Ge2SbAsF10 (P1) | LDA | calculated energy band gap: 4.12 eV
Ag2Cu3 (R-3m), (10-11) face, t_film = 9.4 Å | HSE06 | calculated energy band gap: 0.00 eV